Simulation summary

vdW-DF2 gives La2AgZn4Ge3 (P-4m2, tetragonal) a density of states within about 0.4 eV of the Fermi level of 0.332 states/eV per atom.

r²SCAN+SOC predicts that AuAgCu2 (Pmmm, orthorhombic) has a density of states within about 0.4 eV of the Fermi level of 0.266 states/eV per atom.

rMGGAC predicts that an isolated sheet of KOsOBr4 has a density of states within about 0.4 eV of the Fermi level of 0.463 states/eV per atom.

r²SCAN+SOC gives La5AgPb3 (P6_3/mcm, hexagonal) a density of states within about 0.4 eV of the Fermi level of 0.935 states/eV per atom.

r2SCAN meta-GGA predicts that a Ge-on-Al substitution (next to 8 Al and 4 W) in Ti2WAgAl8 (P4mm, tetragonal) (site fraction 1/16) (remark: doubtful: the cells may be in different spin or electronic states, so their differences needn't come from the stated change) has a density of states within about 0.4 eV of the Fermi level of 0.519 states/eV per atom.

HSE06 hybrid DFT gives CaAuBi (F-43m, cubic) a density of states within about 0.4 eV of the Fermi level of 0.087 states/eV per atom.

DFT-LDA predicts that Ta substituting for Mo (site 4 of 4) in Mo4Ge3Si5 (P4mm) (1 in 16) has a density of states within about 0.4 eV of the Fermi level of 0.206 states/eV per atom.

DFT (PBEsol) gives silver indium selenide (C2/m, monoclinic) a density of states within about 0.4 eV of the Fermi level of 0.361 states/eV per atom.

r2SCAN meta-GGA predicts that CaMg2Cu4 (I4/mcm, tetragonal) has a density of states within about 0.4 eV of the Fermi level of 0.397 states/eV per atom.

r2SCAN meta-GGA gives a Mn-on-Mo substitution in D019 MoIr3 (site fraction 1/6) a density of states within about 0.4 eV of the Fermi level of 0.544 states/eV per atom, a spin polarisation near the Fermi level of 14.01 %, a net spin moment of the cell of 4.404 μB and a largest spin moment on one atom of 3.935 μB.

HISS predicts that neutral Ni on the Ir site (next to 9 Ir and 3 Ni) in Ir3Ni (P-6m2, hexagonal) (36-atom simulation cell) has a density of states within about 0.4 eV of the Fermi level of 0.815 states/eV per atom.

r2SCAN meta-GGA predicts that a B-on-C substitution in VMoC (Pca2_1, orthorhombic) (site fraction 1/8) has a density of states within about 0.4 eV of the Fermi level of 0.508 states/eV per atom.

r2SCAN meta-GGA gives a Ge-on-As substitution (site 3 of 5) in ordered MoP0.75As1.25 (Cm, monoclinic) (site fraction 1/15) a density of states within about 0.4 eV of the Fermi level of 0.311 states/eV per atom.

rMS-RPBEl predicts that a neutral Ga-on-Pt antisite (next to 4 Hf and 8 Pt) in HfPt6Ga (P4/mmm) (32-atom cell) has a density of states within about 0.4 eV of the Fermi level of 0.308 states/eV per atom.

r²SCAN+rVV10 gives D019 Ni3In a density of states within about 0.4 eV of the Fermi level of 0.832 states/eV per atom, a spin polarisation near the Fermi level of -42.74 % and a largest spin moment on one atom of 0.306 μB.

optB88-vdW gives a Ga-on-Si substitution (site 2 of 5) in Sn2Si5C6Ge (Cm, monoclinic) (6.67% Ga doping) a density of states within about 0.4 eV of the Fermi level of 0.077 states/eV per atom.

r2SCAN meta-GGA predicts that TaSn4S6Se4 (P3m1, trigonal) has a density of states within about 0.4 eV of the Fermi level of 0.169 states/eV per atom.

DFT (PBEsol) gives LaZr2CrN4 (P2_1/m, monoclinic) a density of states within about 0.4 eV of the Fermi level of 0.466 states/eV per atom.

HSE06 hybrid DFT predicts that a neutral Ga-on-Pd antisite in HfRuPdGa (I-4m2) (32-atom cell) has a density of states within about 0.4 eV of the Fermi level of 0.306 states/eV per atom.

r²SCAN+SOC gives a Ta-on-W substitution in monoclinic tungsten diphosphide (site fraction 1/12) a density of states within about 0.4 eV of the Fermi level of 0.320 states/eV per atom.

r2SCAN meta-GGA predicts that KTi3O6 (P2_1/m, monoclinic) has a density of states within about 0.4 eV of the Fermi level of 0.351 states/eV per atom, a spin polarisation near the Fermi level of 56.58 % and a largest spin moment on one atom of 0.381 μB.

HSE06 hybrid DFT predicts that an In-on-Ge substitution (site 1 of 4) in Ni6PtGe4 (P3m1, trigonal) (site fraction 1/12) has a density of states within about 0.4 eV of the Fermi level of 0.325 states/eV per atom.

r2SCAN meta-GGA predicts that neutral Al on the Ni site in CoNi2CuAl4 (R-3m, rhombohedral) (32-atom simulation cell) has a density of states within about 0.4 eV of the Fermi level of 0.369 states/eV per atom.

r²SCAN+rVV10 gives Mg substituting for In (site 2 of 2) in Ti2In5 (P4/mbm) (1 in 20) a density of states within about 0.4 eV of the Fermi level of 0.653 states/eV per atom.